{"compound": "CoPt5Si3", "space_group": "I-4m2", "method": "DFT-r2SCAN", "remark": "without LO-TO splitting", "maximum zone-center phonon frequency (no LO-TO splitting) [1/cm]": 423}
{"compound": "trigonal ordered Mg₀.₅Cd₀.₅S₀.₈₇₅Se₀.₁₂₅", "space_group": "P3m1", "method": "PET-OMat-S+D3(BJ) (machine-learned potential)", "remark": "without LO-TO splitting", "maximum zone-center phonon frequency (no LO-TO splitting) [1/cm]": 388}